Simulation summary

[RPBE//rev-vdW-DF2] elementary step N2O* + * → N2* + O* on Co(0001) (remark: not checked against measurements): ΔE of reaction with adsorbates at infinite separation = -3.05 eV
[transition-state theory on HSE06-D3(BJ)//r²SCAN+rVV10 with a CCSD(T) cluster correction] low-cristobalite SiO2(101) carrying 4.9 single silanol (≡Si–OH) sites per nm², etch step (*O)3SiCl + Cl2(g) → (*O)2SiCl2 + *OCl (Cl2 breaking the Si-O back bond), 1.63 nm² surface cell (remark: r2SCAN+rVV10 missed its lab check on barriers; a lower path may exist): log10 reaction rate (s⁻¹ per free site, from gas, 1 Torr, 25 °C) = -52.6, log10 reaction rate (s⁻¹ per free site, from gas, 1 Torr, 250 °C) = -29.3, log10 reaction rate (s⁻¹ per free site, from gas, 1 Torr, 600 °C) = -16.8, log₁₀ of the surface reaction rate constant k (s⁻¹) from the adsorbed state at 25 °C = -48.1, log₁₀ of the surface reaction rate constant k (s⁻¹) from the adsorbed state at 250 °C = -22.6, log₁₀ of the surface reaction rate constant k (s⁻¹) from the adsorbed state at 600 °C = -9.0
[r²SCAN+rVV10//rev-vdW-DF2] acetylacetonate (acac) adlayer on Ru(10-15), 1.69 nm² cell, acac: acetylacetonate (remark: not checked against measurements; a forced packing, past saturation): average formation energy ΔE_form per adsorbed species at 4.7 adsorbates/nm², with gaseous CH4, H2O and H2 as references = 4.89 eV
[PBE0-D3(BJ)//ωB97X-D3(BJ)] gas-phase dissociative electron attachment e⁻ + HfCl3(NEt2) → HfCl3 + NEt2⁻ (remark: not checked against measurements): reaction threshold energy from thermochemistry at 0 K = 3.53 eV
[r²SCAN+rVV10] MeNH2 adsorbed on bare anatase TiO2(101), adsorbed without dissociation, 0.86/nm²: surface distortion energy = 0.21 eV, adsorbate contribution to the deformation energy = 0.02 eV, interaction term of the adsorption energy, with adsorbate and surface in their deformed geometries = -1.70 eV, nonlocal correlation contribution to the adsorption energy (dispersion) = -0.21 eV
[RPBE at r²SCAN's lattice] 4H-SiC (P63mc), Cl on C's site next to interstitial H, 4H polytype, charge -1, C1 but nearly Cs symmetry, local vibrational mode: the highest of 3, mainly a stretch of Si-H: harmonic vibrational frequency = 2102 1/cm
[B2GP-PLYP-D3(BJ)//ωB97X-D3(BJ)] In⁻ + O2CH channel in DEA to In(O2CH) in the gas phase (remark: not checked against measurements; an atom's spin-orbit lowering may be too small): reaction threshold energy from thermochemistry at 0 K = 4.43 eV
[harmonic transition-state theory on rev-vdW-DF2] reaction Rh(EtCp)(cod)* → Rh(EtCp)* + cod* on Rh(111), cod: 1,5-cyclooctadiene (remark: this method missed its lab check on barriers; DFT didn't follow the whole path): decadic logarithm of the forward rate coefficient in s⁻¹ at 200 °C = -1.9, decadic logarithm of the forward rate coefficient in s⁻¹ at 300 °C = 0.7, decadic logarithm of the forward rate coefficient in s⁻¹ at 400 °C = 2.6, log10 kb (s⁻¹ per site, unit coverages) at 300 °C = -11.4, log10 of the reactive sticking probability at 300 °C = -3.3
[r²SCAN on HSE06 geometries] alpha-gallium nitride, H_i, charge 0, spin 1/2, about C3v symmetry, nucleus: N with 4 Ga at 1.94 to 1.98 Å and 1 H at 2.14 Å, 2.14 Å from the atom with the most spin, mean of 3 alike (remark: this charge is never the stable one; in a test radical the isotropic part was over 25% off the all-electron value): isotropic part of the nitrogen-14 hyperfine tensor = 19.7 MHz, ¹⁴N dipolar HFCC A_dip (A∥ = A_iso + 2A_dip) = 3.37 MHz
[TASK on r²SCAN+rVV10 geometries] W/o-Hf0.5Zr0.5O2/W stack in short circuit ((001)-oriented Pca2_1 film, (110)-oriented metal), abrupt-interface single-domain slab with 8 cation planes, ordered cation arrangement, +2% equibiaxial strain, film lattice imposed in plane on bcc W, zero of polarization at cubic fluorite (remark: the same calculation in HSE06 missed its lab check): electron SBH at the interface on the tail side of the polarization vector = 1.84 eV, electron barrier Φe at the interface with positive bound polarization charge = 2.24 eV, p-type SBH (polarization away from the interface) = 3.44 eV, p-type Schottky barrier with polarisation pointing towards the interface = 3.05 eV
[r²SCAN+rVV10//rev-vdW-DF2] C2H6 adsorbate on the Al/Co-terminated CoAl(110) facet (remark: the same calculation in rev-vdW-DF2 missed its lab check; the slab's lower magnetic state isn't used): adsorbate binding energy (negative = attractive) = -0.25 eV, E_f (vs. CH4(g), H2(g)) = 0.55 eV
[optB88-vdW//rev-vdW-DF2] conversion of adsorbed CHC and adsorbed oxygen into adsorbed C2 and adsorbed OH on Ir(111) (remark: the same calculation in rev-vdW-DF2 missed its lab check): reaction barrier referenced to the separately adsorbed reactants = 1.63 eV